DFT results

* Ir(111), with a quarter layer of O in fcc hollows (2×2), C atom (in C3H5O; bonded to 2 H and 2 C) of reacted EtCOOH (split into C3H5O (on Ir and O) and OH (on Ir)), coverage 0.98 per nm²: PBEsol ΔSCF on r2SCAN+rVV10 geometries (remark: not checked against measurements; other products may be lower) core-level C 1s binding-energy shift (relative to C bonded to 2 H and 2 C in gaseous EtCOOH, after adding the adsorbate-free surface's work function) -1.06 eV
* amorphous InGaZnO4 surface at a coverage of 6.9 OH per nm², C atom (in C5H8InO3; bonded to 3 H and C; one of 2 alike) of the adsorbed product of the step O-In(acac)2* + H2O → O-In(OH)(acac)* + Hacac (earlier: In(acac)3 binds at O-H and loses acac as Hacac), adsorbed at an areal density of 0.86/nm²: r2SCAN ΔSCF on r2SCAN+rVV10 geometries (remark: not checked against measurements; one small patch, and a learned potential made the glass; the surface is metastable, as it has a lower form; the product may have lower forms) core-level C 1s binding-energy shift (relative to C bonded to 3 H and C in gaseous In(acac)3) -0.72 eV, initial-state part of the C 1s shift (relative to C bonded to 3 H and C in gaseous In(acac)3) 0.09 eV, final-state (screening) part of the C 1s shift (relative to C bonded to 3 H and C in gaseous In(acac)3) -0.81 eV
* (-111)-oriented monoclinic HfO2 after surface hydroxylation (2.3 × 10¹⁴ terminal and 2.3 × 10¹⁴ bridging OH groups/cm²), C atom (in C3H5O2; bonded to 3 H and C) of reacted EtCOOH (split into C3H5O2 (on Hf) and H (on O)), adsorbed at an areal density of 0.76/nm²: PBEsol ΔSCF on r2SCAN+rVV10 geometries (remark: not checked against measurements; other products may be lower) core-level C 1s binding-energy shift (relative to C bonded to 3 H and C in gaseous EtCOOH) -0.69 eV
* amorphous SiO2 surface at a coverage of 4.1 OH per nm², C atom (in C2H6Al; bonded to 3 H and Al; one of 2 alike) of reacted AlHMe2 (split into C2H6Al (on O) and H (on Si)), adsorbed at an areal density of 0.69/nm²: r2SCAN ΔSCF on r2SCAN+rVV10 geometries (remark: not checked against measurements; one small patch, and a learned potential made the glass; the surface is metastable, as it has a lower form; other products may be lower) core-level C 1s binding-energy shift (relative to C bonded to 3 H and Al in gaseous AlHMe2) -0.86 eV, initial-state part of the C 1s shift (relative to C bonded to 3 H and Al in gaseous AlHMe2) -0.09 eV, final-state (screening) part of the C 1s shift (relative to C bonded to 3 H and Al in gaseous AlHMe2) -0.77 eV